Simulation summary

Within DFT (r2SCAN), MgSnS2 (space group Pmmm, No. 47) is found to have an atomic volume of 21.3 Å3/atom.